Simulation summary

formula & symmetry & system & theory & one-shot GW gap E$_g$ to which the spectrum is adjusted [eV] \\
\hline
GaAlSiO$_5$ & P-1, No. 2 & gap: G0W0, wavelength: 589, thickness: 500 & G0W0@r2SCAN & 7.77 \\
lithium calcium oxide (Li$_2$CaO$_2$) & P-3m1, No. 164 & gap: G0W0, wavelength: 193, thickness: 500 & G0W0@r2SCAN & 7.72 \\
Li2ZnSiO4 & Pc & gap: G0W0, wavelength: 589, thickness: 500 & G0W0@r2SCAN & 7.28 \\